Simulation summary

1. cubic Ag2O (Pn-3m), (111) surface, 5.4 Å film: r2SCAN electron affinity χ 4.56 eV
2. Fe4Ni (I4/m), (110)-oriented surface, 13.5 Å film: EAM (force field) surface energy σ 1.76 J/m2
3. CrMoCN (P3m1), (11-20) surface, 8.4 Å film: MACE-MPA-0 (machine-learned potential) surface energy σ 2.20 J/m2
4. WTiC2, (11-20) slab, about 8 Å thick ({110} on the underlying cubic axes), with Hf for the outermost Ti: PBEsol work function 4.10 eV
5. Co2HfSi2 (I4/mmm), (100)-oriented surface, 9.3 Å film: r2SCAN (remark: doubtful: it includes the strain energy of another functional's geometry) surface energy σ 2.82 J/m2
6. Li3InGa (R3m), (11-20)-oriented surface, 9.2 Å film: RPBE surface energy σ 0.63 J/m2
7. BiSbSTe2 (R3m), Te(i)× defect, 35-atom cell, from the pure elements: PET-MAD-S 1.6+D3(BJ) (machine-learned potential) ΔE_f 2.02 eV
8. rock-salt PbTe (Fm-3m), (110) surface, 9.1 Å film: HSE06@PBE ionization potential 4.95 eV; vs experiment: PbTe (Fm-3m): ionisation energy = 4.9 eV (photoemission threshold)
9. TiVO4 (I-4m2), (100)-oriented surface, 5.7 Å film: PBE net magnetic moment μ 0.15 μB per atom
10. BiSbS3 (P21/m), nanosheet, 2 layers: PBE+D3(BJ) computed energy gap 0.68 eV
11. orthorhombic PtSi (Pnma), under -2% of biaxial strain in the (001) plane: PBEsol DOS near E_F (about ±0.4 eV) 0.245 states/eV per atom
12. InAlPAs (R3m), (11-20)-oriented surface, 8.2 Å film: revPBE electron affinity χ 3.83 eV
13. ordered Ba0.5Sr0.5F2 (R-3m), (11-20)-oriented surface, 6.5 Å film: HSE06@PBE computed minimum vertical band gap 7.172 eV
14. baddeleyite-type TaNO, C(N) defect, 1 in 8: PBE cell length a 5.022 Å, unit-cell parameter b 5.090 Å, unit cell dimension c 5.221 Å, average of the 4 shortest interatomic distances from the doping site 2.155 Å, atomic volume change ΔΩ/Ω_0 0.692 %
15. wurtzite ZnSe (P63mc), neutral Se vacancy, under +2% of biaxial strain in the (0001) plane, 36-atom cell, Se-rich: PET-OMat-S (machine-learned potential) ΔE_f 3.40 eV
16. HfWTi2O8 (Cmm2), Hf(Ti)× defect (site 1 of 2), 24-atom cell, from the pure elements: PBEsol (remark: doubtful) ΔE_f -0.49 eV
17. HfVO4 (P21): PET-OMat-S+D3(BJ) (machine-learned potential) bulk modulus K 183 GPa
18. PtPdSe2S2 (P-1), Br substituting for Se (next to 2 Pt and 1 Se), 25% Br: LDA (remark: doubtful: the moment doesn't fit the electron count, so bands are partly filled on this k-mesh) net spin magnetic moment per cell 0.634 μB, largest local spin magnetic moment μ_spin 0.132 μB
19. ordered Sn0.5Si0.5O2 (P-421m), (001)-oriented surface, 11.9 Å film: PBEsol electron affinity χ 5.18 eV
20. ilmenite sodium bismuthate(V) (R-3), Mg(Na) defect, 1 in 6: MACE-MPA-0 (machine-learned potential) substitution energy -2.46 eV
21. orthorhombic tungsten diphosphide, (010)-oriented surface, 16.7 Å film: PBEsol DOS near E_F (about ±0.2 eV) 0.323 states/eV per atom
22. Sn2NBr, nanosheet: SCAN ionization potential 5.60 eV
23. ordered Hf0.5Zr0.5O2 (Pc): HSE06 computed energy gap 5.54 eV
24. nickel monoaluminide (NiAl) (P4/mmm), Fe(Ni) defect, under -1% of biaxial strain in the (001) plane, 25% Fe: PBEsol DOS near E_F (about ±0.4 eV) 0.489 states/eV per atom, spin polarization P close to the Fermi level 15.24 %, net spin magnetic moment per cell 0.956 μB, largest local spin magnetic moment μ_spin 0.907 μB